| Formula | Space group | Case | Functional | Result |
|---|---|---|---|---|
| BiF3 | Pnma, orthorhombic | - | PBE | calculated band gap 5.08 eV |
| In3AlP4 | Amm2 | -1% uniaxial strain along [010] | PBE | electron effective mass 0.09 electron masses |